DFT (r2SCAN) predicts that the (0001) surface of YSF [R-3m] has an ionization potential of 6.89 eV. DFT (r2SCAN) predicts that a (001) slab of Rh₃CoO₆ [P2₁] (spin-paired calculation) has an ionization potential of 5.02 eV. r2SCAN+rVV10 predicts that a (110) slab of YSbSe [I4/mmm] has an ionization potential of 4.43 eV. r2SCAN+rVV10 predicts that the (111) surface of cubic ZnIn2S4 [Fd-3m] has an ionization potential of 5.91 eV. r2SCAN+rVV10 gives a (010) slab of ThSiTe [Imm2] an ionization potential of 5.19 eV. DFT (r2SCAN) predicts that a (011̄2) slab of AgAcO₂ [R3̄m] has an ionization potential of 4.39 eV. r2SCAN+rVV10 gives a (101̄4) slab of CuRa₂O₂I [R3̄m] an ionization potential of 3.58 eV. r2SCAN+rVV10 gives the (110) surface of zinc-blende BeS [F-43m] an ionization potential of 6.74 eV. r2SCAN+rVV10 predicts that a (010) slab of CsSbO₂ [C2/c] has an ionization potential of 3.59 eV. DFT (r2SCAN) predicts that a (101) slab of BeLi₂O₂ [I4̄2d] has an ionization potential of 4.45 eV. r2SCAN+rVV10 predicts that a (111) slab of lead difluoride (PbF₂) [Fm3̄m] has an ionization potential of 6.68 eV. DFT (r2SCAN) predicts that a (110) slab of BeSrS₂ [I4̄2d] has an ionization potential of 4.55 eV. DFT (r2SCAN) gives a (0001) slab of Tb₂AlC₂H [R3̄m] (remark: 4f levels left out) an ionization potential of 4.36 eV. DFT (r2SCAN) predicts that the (310) surface of MgMoO3 [C2/m] has an ionization potential of 4.20 eV. DFT (PBE) gives the (111) surface of Pa2O5 [C2/c] an ionization potential of 6.44 eV. DFT (r2SCAN) gives the (0001) surface of Li2ThN2 [P-3m1] an ionization potential of 2.65 eV. r2SCAN+rVV10 predicts that the (001) surface of W2MoSe6 [Cmcm] has an ionization potential of 5.29 eV. r2SCAN+rVV10 predicts that a (111) slab of lithium phosphide (Li₃P) [Fm3̄m] has an ionization potential of 3.05 eV. r2SCAN+rVV10 gives a (010) slab of CuAsO₄ [C2/c] an ionization potential of 7.85 eV. r2SCAN+rVV10 gives the (011) surface of CsTlF2 [Pmmn] an ionization potential of 5.54 eV. optB86b-vdW predicts that a (001) slab of CdCu₂I₄ [C2/m] has an ionization potential of 5.32 eV. r2SCAN+rVV10 predicts that a (011̄2) slab of delafossite copper(I) aluminate [R3̄m] has an ionization potential of 4.79 eV. r2SCAN+rVV10 gives the (100) surface of AcP [Fm-3m] an ionization potential of 3.73 eV. r2SCAN+rVV10 gives a (101̄1) slab of Cd₂BaP₂ [P3̄m1] an ionization potential of 3.79 eV. rev-vdW-DF2 predicts that the (100) surface of BaCI [P21/c] has an ionization potential of 6.92 eV. r2SCAN+rVV10 gives a (001) slab of W₂BaS₇ [C2] an ionization potential of 6.86 eV. DFT (r2SCAN) gives a (0001) slab of Ta₂CuLiS₄ [R3̄m] an ionization potential of 1.96 eV. DFT (r2SCAN) gives a (010) slab of aluminium oxyfluoride (AlOF) [Pmn2₁] an ionization potential of 7.53 eV. r2SCAN+rVV10 predicts that a (0001) slab of Th₃Ce₂N₆H₂ [R3̄m] has an ionization potential of 4.71 eV. r2SCAN+rVV10 predicts that a (111) slab of caesium sulphide (Cs₂S) [Fm3̄m] has an ionization potential of 2.76 eV. rev-vdW-DF2 gives a (001) slab of alpha-hafnium nitride iodide an ionization potential of 5.87 eV. r2SCAN+rVV10 predicts that a (010) slab of CdLa₂Se₄ [P2/c] has an ionization potential of 6.59 eV.